- Hf₄NiP in P4/mcc, tetragonal: r²SCAN current spin polarization P (majority minus minority) 0.00 %, smallest unscreened plasma frequency for any polarisation direction 2.58 eV, plasma frequency maximized over polarization directions 3.57 eV, ρλ figure of merit 18.1 10⁻¹⁶ Ω m², (ρλ)_min (best transport axis) 13.3 10⁻¹⁶ Ω m², ρ × λ (worst-case axis) 22.0 10⁻¹⁶ Ω m²